Calculated properties

[DFT (PBEsol)] Mn2SiMoO7 in #8: average of the 5 shortest interatomic distances from the Mo site = 1.880 angstrom